First-principles data

When K2PbS3 [Cmc21] is calculated with r2SCAN+rVV10, the computed direct gap E_g^dir is 0.97 eV.
When Bi2La2O12Th3 [I4/mmm] (nonmagnetic calculation) is calculated with r2SCAN+rVV10, the computed direct gap E_g^dir is 0.47 eV.